At the r2SCAN+rVV10 on rev-vdW-DF2 geometries level, an ordered monolayer of the alcohol C18H38O (R-OH → RO* + ½ H2, R = octadecyl) on (111) face of bare iridium (coverage 3.93 molecules nm⁻², 1 per surface cell) (remark: not checked against measurements) shows a work function of the surface without the monolayer of 5.63 eV.